DFT results

Q: What does r²SCAN give for the (01-12) surface of Ba3ZrSn2O9 (P-3m1) (half a layer of O termination above BaSnO, 2 O and BaZrO)?
A: The surface energy is 1.28 J/m2.

Task: estimate the r²SCAN result for the (110) surface of Ni3VTe2Se2 (Cmm2) (half a layer of Ni termination above Te).
Answer: surface energy 0.20 J/m2

Q: What does r²SCAN+rVV10 give for the (001) surface of Ba6Hf5S16 (I4/mmm) (S termination above Ba)?
A: The surface energy is 0.45 J/m2.

Task: estimate the r²SCAN result for the (10-10) surface of C14 ErMg2 (half a layer of Mg termination above 2 Mg and Er2Mg).
Answer: surface energy 1.01 J/m2

Q: What does r²SCAN+rVV10 give for the (110) surface of Cs2Te2 (Pbam) (ending in Cs over Te)?
A: The surface energy is 0.30 J/m2.

Task: estimate the r²SCAN result for the (10-11) surface of Sc2GeS (R-3m) (half a layer of S termination above Sc).
Answer: surface energy 1.26 J/m2

Q: What does r²SCAN+U give for the (10-2) surface of BaMnFeF7 (P21/c) (ending in F over F, F and F)?
A: The surface energy is 0.39 J/m2.

Q: What does r²SCAN give for the (001) surface of Ta5Ni4P4 (I4/m) (Ta5Ni4P4 termination above Ta5Ni4P4)?
A: The surface energy is 2.60 J/m2.

Task: estimate the r²SCAN result for the (100) surface of Sr4Sn3O10 (I4/mmm) (Sr4Sn3O10 termination above Sr4Sn3O10).
Answer: surface energy 1.15 J/m2

Q: What does r²SCAN give for the (0001) surface of Hf2CN (R-3m) (ending in half a plane of N over Hf)?
A: The surface energy is 2.87 J/m2.

Task: estimate the r²SCAN result for the (001) surface of LaMg3Rh (P21/m) (Mg termination above 2 Mg).
Answer: surface energy 0.72 J/m2

Task: estimate the r²SCAN result for the (114) surface of YPd5Ga2 (I4/mmm) (2 Pd termination above YPdGa2).
Answer: surface energy 1.38 J/m2

Q: What does r²SCAN give for the (101) surface of paramontroseite VO2 (O termination above VO)?
A: The surface energy is 0.53 J/m2.

Task: estimate the r²SCAN result for the (11-22) surface of BaPdWO6 (P312) (O termination above 2 O).
Answer: surface energy 0.86 J/m2

Q: What does r²SCAN give for the (001) surface of Mg2In3Sn3 (Pmmm) (half a layer of Sn termination above MgIn)?
A: The surface energy is 0.48 J/m2.

Task: estimate the r²SCAN result for the (211) surface of InS (I4/mmm) (S termination above In).
Answer: surface energy 0.27 J/m2